Relaxed structures from a DFT study of O on C's site at the C core of the 30° Shockley partial in SiC (F-43m)

They can include metastable forms and reference structures, such as a clean host or a free molecule. Learned potentials proposed many of the starting structures, and made any amorphous part.

The defect in the dipole's cell (C287OSi288), relaxed in r2SCAN:
576
Lattice="16.4965 -15.1155 0.7512 15.6266 15.1155 -0.6638 0 0 12.3218" pbc="T T T"
C 9.607 7.229 -0.276
Si 20.336 5.34 -0.166
C 20.311 7.219 -0.17
Si 22.078 7.843 -0.225
Si 11.403 7.853 -0.191
C 11.422 9.749 -0.169
Si 18.618 2.827 -0.082
C 13.225 4.718 -0.146
C 18.57 4.711 -0.125
Si 15.004 5.338 -0.124
C 14.984 7.225 -0.133
Si 16.762 7.847 -0.128
C 16.766 9.734 -0.102
Si 13.216 10.371 -0.107
Si 18.539 10.355 -0.119
C 18.561 12.241 -0.066
Si 11.707 0.327 0.038
C 13.267 12.263 -0.036
Si 15.065 12.898 -0.015
C 9.993 -0.292 0.111
Si 20.634 -2.189 0.176
Si 10.357 -2.081 0.178
C 22.521 -5.335 0.315
C 24.323 -2.759 0.332
Si 8.194 -4.881 0.383
Si 24.315 -4.681 0.385
O 8 -3.109 0.406
C 6.43 -5.404 0.46
Si 4.689 -2.245 0.554
Si 26.149 -2.172 0.652
C 4.748 -0.35 0.665
Si 3.054 0.314 0.749
C 31.685 -0.322 0.847
Si 29.929 0.319 0.898
C 3.244 2.204 0.915
C 26.305 -0.282 0.955
Si 5.066 2.81 0.975
Si 26.523 2.9 1.138
C 5.103 4.703 1.058
C 7.406 -0.57 1.245
C 26.543 4.773 1.171
Si 6.906 5.317 1.188
Si 8.708 7.873 1.238
C 8.783 2.136 1.316
C 24.752 2.352 1.257
C 10.523 4.701 1.324
Si 22.992 5.387 1.29
C 22.977 7.258 1.299
Si 10.569 2.809 1.38
Si 21.271 2.844 1.401
C 15.902 4.71 1.424
C 21.234 4.728 1.365
Si 12.313 5.335 1.377
Si 17.675 5.335 1.416
C 12.302 7.226 1.363
C 17.652 7.22 1.408
Si 19.423 7.841 1.384
Si 14.089 7.851 1.404
C 14.102 9.742 1.433
C 19.416 9.723 1.406
Si 15.886 10.367 1.45
C 23.09 -0.308 1.49
Si 19.602 0.319 1.548
C 14.183 2.198 1.466
C 19.517 2.204 1.463
Si 15.953 2.825 1.468
C 15.93 12.258 1.512
Si 17.713 12.892 1.503
C 12.534 -0.314 1.622
C 17.848 -0.319 1.58
Si 9.013 0.269 1.579
Si 14.289 0.312 1.582
Si 24.728 0.532 1.592
C 14.403 -12.9 1.694
Si 16.186 -12.271 1.673
C 16.232 -10.382 1.732
Si 18.018 -9.755 1.743
Si 16.22 -4.719 1.735
C 16.178 -2.835 1.685
Si 12.619 -2.195 1.688
Si 17.945 -2.204 1.681
Si 12.69 -9.732 1.78
C 12.689 -7.852 1.797
C 18.033 -7.866 1.764
Si 14.465 -7.229 1.766
Si 19.82 -7.24 1.799
C 14.445 -5.349 1.751
C 19.813 -5.349 1.779
Si 10.88 -4.729 1.811
Si 21.598 -4.713 1.827
C 10.833 -2.849 1.778
C 21.559 -2.824 1.761
Si 23.335 -2.158 1.783
C 23.416 -7.889 1.917
Si 9.125 -7.238 1.89
C 9.102 -5.341 1.9
Si 7.288 -2.306 1.91
C 25.22 -5.33 1.962
Si 5.551 -4.781 2.022
C 5.562 -2.906 2.049
Si 27.024 -4.725 2.111
Si 5.799 0.257 2.127
C 27.066 -2.832 2.187
Si 28.882 -2.214 2.264
C 2.193 -0.329 2.28
Si 0.443 0.315 2.329
C 29.031 -0.319 2.417
Si 27.297 0.328 2.505
C 5.999 2.136 2.506
C 27.379 2.23 2.647
Si 25.657 5.394 2.732
Si 7.824 2.743 2.783
Si 23.891 2.95 2.826
C 7.814 4.66 2.764
C 23.875 4.804 2.817
Si 9.608 5.32 2.838
C 9.607 7.228 2.805
C 22.165 2.226 2.941
C 13.218 4.706 2.935
Si 20.34 5.346 2.914
C 14.983 7.222 2.947
C 20.319 7.228 2.91
Si 11.402 7.855 2.89
Si 22.087 7.862 2.858
C 11.419 9.752 2.912
Si 22.225 0.332 3.04
C 11.481 2.185 2.962
C 16.856 2.196 3.021
Si 13.268 2.817 2.986
Si 18.619 2.828 2.998
C 18.573 4.714 2.955
Si 15.001 5.334 2.957
Si 16.764 7.847 2.954
C 16.77 9.737 2.98
Si 13.213 10.372 2.975
Si 18.547 10.36 2.965
C 13.258 12.265 3.048
C 18.59 12.253 3.015
C 15.195 -0.323 3.125
C 20.488 -0.311 3.116
Si 11.596 0.307 3.132
Si 16.948 0.308 3.107
Si 15.054 12.897 3.068
C 17.062 -12.905 3.202
Si 18.859 -12.277 3.214
C 13.508 -2.843 3.236
C 18.857 -2.834 3.246
Si 15.276 -2.208 3.21
C 9.793 -0.344 3.215
Si 13.53 -12.262 3.254
C 13.566 -10.372 3.305
C 18.907 -10.387 3.284
Si 20.704 -9.767 3.338
Si 15.347 -9.748 3.282
C 15.355 -7.862 3.302
Si 11.802 -7.228 3.347
Si 17.136 -7.235 3.301
C 11.777 -5.35 3.333
C 17.121 -5.348 3.285
Si 13.552 -4.723 3.289
Si 18.903 -4.721 3.301
Si 9.941 -2.217 3.315
Si 20.631 -2.196 3.262
C 20.723 -7.87 3.353
C 10.024 -7.85 3.407
Si 22.517 -7.241 3.429
C 22.523 -5.331 3.395
C 8.173 -2.822 3.441
C 24.333 -2.749 3.408
C 6.447 -5.376 3.54
Si 8.209 -4.738 3.464
Si 24.318 -4.677 3.464
Si 4.748 -2.247 3.643
Si 26.179 -2.183 3.73
C 4.945 -0.357 3.723
Si 3.142 0.303 3.812
C 31.656 -0.322 3.933
C 26.421 -0.314 4.048
Si 29.907 0.32 3.989
Si 24.775 0.53 3.957
C 3.263 2.195 3.989
Si 5.076 2.804 4.05
C 5.107 4.702 4.129
Si 26.537 2.908 4.222
C 24.782 2.345 4.343
C 26.548 4.78 4.251
Si 6.907 5.317 4.264
Si 8.707 7.874 4.318
C 8.752 2.125 4.417
C 10.517 4.693 4.407
C 21.233 4.729 4.446
Si 22.99 5.391 4.375
C 12.3 7.222 4.442
C 22.978 7.258 4.379
C 14.182 2.194 4.545
C 19.513 2.204 4.543
Si 10.554 2.798 4.468
Si 15.953 2.822 4.549
Si 21.267 2.846 4.484
C 15.902 4.709 4.504
Si 12.31 5.329 4.459
Si 17.675 5.336 4.495
C 17.654 7.22 4.489
Si 14.089 7.849 4.484
Si 19.426 7.844 4.463
C 14.103 9.74 4.511
C 19.422 9.725 4.488
Si 15.887 10.367 4.529
C 23.199 -0.272 4.595
Si 14.285 0.308 4.639
Si 19.59 0.318 4.638
C 15.932 12.258 4.588
Si 17.716 12.893 4.577
C 12.533 -0.33 4.664
C 17.84 -0.319 4.665
C 14.396 -12.9 4.775
Si 16.181 -12.269 4.754
C 16.229 -10.381 4.813
Si 18.016 -9.752 4.823
C 18.033 -7.863 4.845
Si 14.464 -7.228 4.846
C 14.443 -5.347 4.832
Si 16.218 -4.719 4.818
C 10.851 -2.856 4.828
C 16.172 -2.835 4.766
C 21.577 -2.81 4.84
Si 12.609 -2.213 4.768
Si 17.941 -2.204 4.762
Si 8.931 0.263 4.826
Si 12.692 -9.728 4.862
C 12.688 -7.849 4.879
Si 19.822 -7.237 4.88
C 19.817 -5.344 4.859
Si 10.886 -4.732 4.877
Si 21.605 -4.705 4.907
Si 23.364 -2.14 4.87
C 23.416 -7.888 4.995
Si 9.13 -7.246 4.963
C 9.12 -5.378 4.958
C 25.218 -5.33 5.043
Si 5.564 -4.774 5.111
Si 7.326 -2.293 5.113
Si 27.022 -4.726 5.196
C 5.572 -2.906 5.158
C 27.061 -2.832 5.281
C 2.202 -0.326 5.327
Si 28.876 -2.208 5.353
Si 0.449 0.316 5.387
Si 5.72 0.291 5.376
C 29.007 -0.312 5.52
Si 27.25 0.341 5.605
C 5.957 2.174 5.606
C 7.339 -0.491 5.685
C 27.378 2.237 5.733
C 7.808 4.672 5.846
Si 25.655 5.394 5.814
Si 7.8 2.76 5.872
Si 23.896 2.909 5.895
C 23.879 4.782 5.892
Si 9.606 5.324 5.919
C 9.607 7.23 5.885
Si 22.089 7.858 5.936
C 11.5 2.185 6.04
C 22.162 2.227 6.015
C 13.222 4.71 6.015
C 18.571 4.713 6.036
Si 15.002 5.335 6.037
Si 20.339 5.344 5.995
C 14.984 7.223 6.028
C 20.319 7.224 5.991
Si 16.763 7.847 6.033
Si 11.403 7.854 5.97
C 11.422 9.749 5.992
Si 18.544 10.358 6.042
Si 22.259 0.344 6.102
C 16.854 2.196 6.102
Si 13.274 2.824 6.065
Si 18.617 2.828 6.079
C 16.768 9.735 6.06
Si 13.216 10.371 6.054
C 18.567 12.245 6.096
C 13.267 12.263 6.126
Si 15.065 12.898 6.147
C 15.176 -0.321 6.206
C 20.506 -0.305 6.179
Si 11.671 0.299 6.199
Si 16.938 0.309 6.188
C 17.064 -12.905 6.277
Si 13.528 -12.261 6.338
Si 18.861 -12.276 6.289
C 13.501 -2.836 6.319
C 18.862 -2.832 6.322
Si 15.268 -2.207 6.293
Si 20.635 -2.189 6.336
C 9.975 -0.36 6.275
C 13.566 -10.372 6.387
C 18.908 -10.387 6.359
Si 20.705 -9.77 6.415
Si 15.347 -9.747 6.363
C 15.355 -7.86 6.382
C 20.724 -7.872 6.432
Si 11.796 -7.226 6.432
Si 17.137 -7.234 6.381
C 11.772 -5.346 6.421
C 17.123 -5.348 6.365
Si 13.548 -4.718 6.371
Si 18.905 -4.72 6.381
Si 9.993 -2.247 6.384
C 10.02 -7.846 6.494
Si 22.517 -7.242 6.508
C 22.521 -5.334 6.476
Si 8.248 -4.816 6.534
Si 24.315 -4.68 6.546
C 8.273 -2.994 6.528
C 24.323 -2.759 6.493
C 6.459 -5.392 6.619
Si 4.702 -2.237 6.718
Si 26.149 -2.171 6.813
C 4.736 -0.341 6.827
Si 3.048 0.317 6.91
C 31.685 -0.321 7.009
C 26.305 -0.281 7.116
Si 29.929 0.32 7.06
C 3.238 2.208 7.077
Si 5.059 2.82 7.137
C 5.1 4.711 7.219
Si 26.523 2.902 7.3
C 26.542 4.776 7.335
Si 6.905 5.32 7.348
C 7.371 -0.503 7.428
C 24.753 2.352 7.419
Si 22.993 5.389 7.449
Si 8.708 7.874 7.399
C 8.786 2.145 7.476
Si 10.568 2.812 7.541
C 10.524 4.703 7.484
C 21.235 4.729 7.526
Si 12.313 5.335 7.538
C 12.302 7.226 7.523
C 22.981 7.257 7.459
Si 19.428 7.846 7.542
C 14.181 2.195 7.629
C 19.518 2.205 7.624
Si 15.952 2.824 7.63
Si 21.272 2.845 7.561
C 15.902 4.71 7.585
Si 17.676 5.337 7.576
C 17.655 7.222 7.569
Si 14.09 7.851 7.565
C 14.103 9.742 7.593
C 19.427 9.728 7.564
Si 15.888 10.368 7.61
C 17.849 -0.318 7.739
C 23.09 -0.307 7.65
Si 9.006 0.273 7.73
Si 14.284 0.309 7.74
Si 19.603 0.319 7.708
C 15.933 12.259 7.674
Si 17.719 12.892 7.663
Si 16.186 -12.271 7.835
C 16.181 -2.834 7.841
Si 17.947 -2.204 7.839
C 12.528 -0.325 7.774
Si 24.729 0.532 7.753
C 14.403 -12.9 7.855
C 16.232 -10.382 7.893
Si 18.018 -9.755 7.904
Si 12.689 -9.73 7.942
C 18.033 -7.866 7.925
Si 14.464 -7.227 7.927
C 14.445 -5.345 7.911
C 19.813 -5.349 7.939
Si 16.221 -4.718 7.895
C 10.855 -2.85 7.934
C 21.56 -2.823 7.921
Si 12.617 -2.206 7.859
Si 23.335 -2.157 7.944
C 12.688 -7.851 7.96
Si 19.821 -7.24 7.96
Si 10.886 -4.729 7.98
Si 21.599 -4.712 7.987
Si 7.354 -2.302 8.014
C 23.416 -7.886 8.077
Si 9.131 -7.242 8.061
C 9.12 -5.373 8.078
C 25.22 -5.329 8.123
Si 5.571 -4.769 8.171
C 5.59 -2.897 8.207
Si 27.024 -4.725 8.271
C 27.066 -2.831 8.348
Si 5.801 0.273 8.28
Si 28.882 -2.214 8.425
C 2.193 -0.329 8.445
Si 0.443 0.315 8.492
C 29.031 -0.319 8.578
Si 27.297 0.328 8.666
C 5.991 2.149 8.667
C 27.379 2.231 8.808
Si 7.819 2.746 8.938
C 7.813 4.663 8.924
Si 25.658 5.397 8.899
Si 23.891 2.951 8.987
C 23.876 4.805 8.978
Si 9.607 5.322 8.997
C 9.607 7.23 8.965
Si 11.402 7.856 9.05
Si 22.089 7.863 9.014
C 11.482 2.186 9.121
C 22.165 2.227 9.101
Si 13.268 2.819 9.148
C 13.218 4.708 9.095
C 18.574 4.715 9.115
Si 15.001 5.335 9.117
Si 20.341 5.347 9.074
C 14.984 7.223 9.108
C 20.32 7.229 9.071
Si 16.765 7.848 9.113
C 16.772 9.738 9.139
C 11.419 9.753 9.073
Si 13.213 10.372 9.135
Si 18.55 10.36 9.119
Si 22.225 0.333 9.2
C 16.859 2.198 9.181
Si 18.62 2.83 9.158
C 13.259 12.265 9.209
C 18.601 12.254 9.176
Si 15.055 12.898 9.228
C 15.199 -0.319 9.283
C 20.489 -0.31 9.277
Si 11.598 0.307 9.286
Si 16.95 0.311 9.266
C 17.062 -12.905 9.364
Si 13.53 -12.261 9.415
Si 18.858 -12.276 9.376
C 18.907 -10.386 9.446
Si 15.348 -9.747 9.443
C 17.122 -5.347 9.446
C 13.529 -2.835 9.394
C 18.859 -2.833 9.406
Si 15.287 -2.204 9.367
Si 20.632 -2.195 9.422
C 9.797 -0.347 9.374
C 13.567 -10.371 9.466
Si 20.704 -9.766 9.501
C 15.356 -7.86 9.462
C 20.723 -7.869 9.516
Si 11.805 -7.227 9.513
Si 17.137 -7.234 9.462
C 11.783 -5.351 9.504
Si 13.557 -4.719 9.454
Si 18.904 -4.72 9.462
Si 9.953 -2.221 9.464
C 10.025 -7.845 9.583
Si 22.517 -7.24 9.59
C 22.523 -5.331 9.556
Si 8.214 -4.735 9.613
Si 24.318 -4.677 9.625
C 8.18 -2.821 9.65
C 24.332 -2.748 9.569
C 6.451 -5.376 9.7
Si 4.766 -2.249 9.787
Si 26.179 -2.183 9.891
C 4.956 -0.358 9.885
Si 3.149 0.301 9.974
C 31.657 -0.322 10.095
Si 24.775 0.53 10.118
C 26.421 -0.314 10.208
Si 29.907 0.32 10.15
C 3.265 2.193 10.151
Si 5.078 2.802 10.21
C 5.107 4.7 10.295
Si 26.537 2.908 10.384
C 26.549 4.779 10.415
Si 6.908 5.317 10.425
C 24.782 2.346 10.504
Si 22.991 5.392 10.535
C 22.977 7.263 10.54
Si 8.708 7.874 10.479
C 8.751 2.121 10.576
Si 10.558 2.801 10.626
Si 21.268 2.846 10.644
C 10.515 4.695 10.565
C 21.233 4.731 10.607
Si 12.31 5.331 10.619
C 12.3 7.224 10.602
C 17.652 7.219 10.649
Si 14.089 7.85 10.644
Si 19.423 7.84 10.621
C 19.416 9.721 10.646
C 14.187 2.199 10.705
C 19.514 2.205 10.704
Si 15.956 2.825 10.71
C 15.904 4.711 10.664
Si 17.676 5.336 10.656
C 14.103 9.741 10.672
Si 15.888 10.367 10.688
C 15.933 12.258 10.747
Si 17.717 12.892 10.733
C 12.544 -0.317 10.819
C 17.841 -0.318 10.825
C 23.199 -0.271 10.756
Si 14.296 0.316 10.797
Si 19.591 0.319 10.799
C 14.396 -12.9 10.937
Si 16.181 -12.269 10.916
C 10.89 -2.863 10.949
C 16.178 -2.833 10.926
Si 12.645 -2.201 10.928
Si 17.944 -2.203 10.922
C 16.23 -10.38 10.974
Si 18.017 -9.752 10.985
Si 12.693 -9.728 11.025
C 18.033 -7.863 11.006
C 12.691 -7.849 11.043
Si 14.467 -7.227 11.007
Si 19.822 -7.237 11.042
C 14.447 -5.346 10.993
C 19.817 -5.344 11.02
Si 10.893 -4.728 11.041
Si 16.221 -4.717 10.979
C 21.576 -2.81 11.002
Si 23.364 -2.14 11.032
Si 8.939 0.263 10.973
Si 9.124 -7.233 11.136
C 9.103 -5.333 11.147
Si 21.605 -4.705 11.068
C 23.417 -7.889 11.156
C 25.218 -5.329 11.204
Si 7.307 -2.298 11.239
Si 5.552 -4.787 11.261
C 5.579 -2.918 11.325
Si 27.022 -4.726 11.357
C 27.061 -2.832 11.442
Si 28.876 -2.208 11.513
C 2.207 -0.328 11.489
Si 0.452 0.315 11.548
Si 5.735 0.271 11.534
C 29.007 -0.313 11.681
Si 27.251 0.34 11.766
C 5.97 2.156 11.767
C 7.365 -0.547 11.86
C 27.378 2.235 11.894
Si 7.804 2.757 12.032
C 7.809 4.669 12.007
Si 25.655 5.395 11.975
Si 23.896 2.91 12.056
C 23.879 4.784 12.053
Si 9.607 5.323 12.079
C 11.51 2.206 12.195
C 22.162 2.228 12.177
Si 13.284 2.836 12.223
C 20.506 -0.304 12.341
Si 16.94 0.309 12.348
Si 22.259 0.344 12.263
C 16.855 2.196 12.263
C 17.066 -12.906 12.438
C 15.179 -0.32 12.367
Si 13.529 -12.262 12.499
Si 18.863 -12.278 12.45
C 13.568 -10.373 12.548
C 18.909 -10.388 12.52
Si 15.348 -9.747 12.524
C 15.356 -7.86 12.543
Si 17.138 -7.234 12.543
C 17.124 -5.348 12.527
Si 13.557 -4.719 12.532
Si 18.905 -4.719 12.543
C 13.514 -2.839 12.483
C 18.861 -2.832 12.485
Si 15.277 -2.208 12.455
Si 20.706 -9.772 12.577
C 20.724 -7.874 12.594
Si 11.8 -7.225 12.593
C 11.773 -5.341 12.582
C 10.02 -7.84 12.655
Si 22.517 -7.243 12.67
